Simulation summary

* bare Ir(111), surface Ir atom (bonded to 9 Ir, and to Cl of the adsorbate; level with the adsorbate-free surface's top heavy atom; one of 6 alike) beside the adsorbed product of the step MoCl4* → MoCl3* + Cl* (earlier: MoCl5 dissociates at its bond to Cl), coverage 0.98 per nm²: RPBE ΔSCF on r²SCAN+rVV10 geometries (remark: its lab check passed, but had no case like this; the product may have lower forms) binding energy of the Ir 4f7/2 photoemission line (zero at the Fermi level, calibrated using one measured line) 60.50 eV, Ir 4f7/2 core-level shift with respect to the substrate line -0.31 eV